First-principles data

According to DFT-HSE06, AgIn₃As₂S₂ [P4̄m2] (at 4.5 GPa) has a volumetric change of -6.573 %.
According to r2SCAN+D3(BJ), Tl₂Ga₂Se₃Te [R3m] has a cell volume per atom of 29 A^3/atom.
At the DFT-PBEsol level, Li4AgAu3S4 [C2/m] shows a cell volume per atom of 19 A^3/atom.
According to PET-OMAD-S (machine-learned potential), Ti₂TaNbC₄ [Pmmm] has a polycrystalline shear modulus in the Voigt-Reuss-Hill approximation of 165.0 GPa, an E_Hill of 409.3 GPa, a ν (Hill average) of 0.241, a speed of sound (longitudinal, polycrystalline) of 7.636 km/s, an aggregate shear-wave velocity V_S of 4.463 km/s and an elastic Debye temperature θ_D of 673.6 K.
At the DFT-HSE06 level, Mg₂Bi₂S₄IBr [Cm] shows a polycrystalline shear modulus in the Voigt-Reuss-Hill approximation of 23.38 GPa, an E_Hill of 57.36 GPa, a maximum zone-centre vibrational frequency of the computational cell of 318.9 cm-1, a mixing enthalpy with respect to C2/m MgBiS₂Br and C2/m MgBiS₂I of -2.713 meV/atom, a ν (Hill average) of 0.227 and a speed of sound (longitudinal, polycrystalline) of 3.525 km/s.
At the PET-OMAD-S (machine-learned potential) level, Ca₄GeTe₅ [I4/mmm] shows a heat of formation of -1.3 eV atom⁻¹.
According to MACE-MPA-0 (machine-learned potential), Nb₃Cr [Immm] has a lowest zone-centre optic mode frequency (negative when imaginary) of 131.9 cm-1.
At the SevenNet-l3i5 (machine-learned potential) level, Pb5SnS4Se2 [P-3m1] (+1.2% biaxial strain in the (11-20) plane) shows a lowest zone-centre optic mode frequency (negative when imaginary) of -56.94 cm-1.
According to DFT-HSE06, CsRb₂NaF₄ [Imm2] has a lowest zone-centre optic mode frequency (negative when imaginary) of 13.07 cm-1.
At the rVV10 level, ZnC₂N₂S₂ [C2/m] shows a B_0 of 24 GPa.
According to rev-vdW-DF2, Ta5V [Cmmm] has a cell volume per atom of 17 A^3/atom.
At the r2SCAN+D4 level, CuAuGaBO₄ [I4̄] shows an electronic density of states near the Fermi level (within about 0.2 eV) of 0.599 states/eV per atom.
According to DFT-HSE06, BaSr₃Ni₄Si₄ [I4mm] (+2.25% biaxial strain in the (100) plane) has a computed bandgap energy of 0.0 eV.
According to DFT (LDA), Ga₃AlAs₂Sb₂ [Pmm2] (+0.8% biaxial strain in the (100) plane) has a cell volume per atom of 25 A^3/atom.
According to PET-OMat-S (machine-learned potential), La₂Rh₂Sb [Immm] has a polycrystalline shear modulus in the Voigt-Reuss-Hill approximation of 23.75 GPa, an E_Hill of 65.38 GPa, a ν (Hill average) of 0.376, a speed of sound (longitudinal, polycrystalline) of 3.748 km/s, an aggregate shear-wave velocity V_S of 1.669 km/s and an elastic Debye temperature θ_D of 195.5 K.
According to WC, B₃As₂Sb [P3m1] (-1.5% biaxial strain in the (10-10) plane) has a computed bandgap energy of 0.6 eV.
According to DFT-PBEsol, ScAl₂B₂N₅ [Imm2] has a cell volume per atom of 9 A^3/atom.
At the DFT-r2SCAN level, TaSbO₅ [P4/n] (remark: without LO-TO splitting) shows an ω_max(Γ) of 913 cm-1.
According to DFT-r2SCAN, Si₇C [P4̄m2] has an electronic density of states near the Fermi level (within about 0.2 eV) of 0.025 states/eV per atom.
According to TASK, ZnHg₃S₄ [I4̄2m] has a computed bandgap energy of 1.0 eV.
According to MN15-L, YHBr₂ [P6₃/mmc] has a m_e* of 0.98 m₀.
At the PBEsol+SOC level, La₃ZnN [P4/mmm] shows an electronic density of states near the Fermi level (within about 0.4 eV) of 0.815 states/eV per atom.
At the SevenNet-0 (machine-learned potential) level, V₃Mn₆AlGa₂ [Immm] shows a B_0 of 161 GPa.
According to HLE17, RbK₂TeF [P4/mmm] has a m_e* of 0.35 m₀.
According to DD-RSH-CAM, MgAl₂TiO₆ [R3] (-3.6% uniaxial strain along [0001]) has a computed direct band gap of 7.021 eV.
At the DFT-HSE06 level, HfMoSi [Ima2] shows an electronic density of states near the Fermi level (within about 0.2 eV) of 0.384 states/eV per atom.
According to DFT-r2SCAN, ScPtCuIn [F4̄3m] (remark: without LO-TO splitting) has an ω_max(Γ) of 226 cm-1.
At the DFT-PBEsol level, Y₂CuNi [P4/mmm] shows a heat of formation of -0.3 eV atom⁻¹.
At the DFT-HSE06 level, CaMn₂P₂ [P3̄m1] (remark: doubtful: it relaxed to a cell whose proportions differ from the given one's by over 8%; without LO-TO splitting) shows an ω_max(Γ) of 275 cm-1.
According to DFT-HSE06, LiAgTaNbO₆ [R3] has a ρ of 6.951 g/cm3, a nearest-neighbor distance averaged over all atoms of 1.969 Å, a cell parameter a of 5.373 Å, a c-axis length of 13.89 Å, a mean bond length at the Ta site for 6-fold coordination of 2.001 Å and a mean bond length at the Nb site for 6-fold coordination of 1.995 Å.
At the MS-B86bl level, CoB₂O₄ [C2/c] (remark: not the ground state) shows a cell volume per atom of 8 A^3/atom.
According to DFT-r2SCAN, Zr₃CdC [Pm3̄m] (on the lattice of Zr3InC) has an electron-phonon resistivity at 300 K of 33 μΩ cm.